[HSE06 hybrid DFT] silicon-I, P_{Si}–Vac_{Si} center (remark: the host may rearrange around v_Si(-2)): binding energy of the complex for (P_{Si}-Vac_{Si})′ formed from P_{Si}• + Vac_{Si}′′ (> 0 is attractive) = 1.47 eV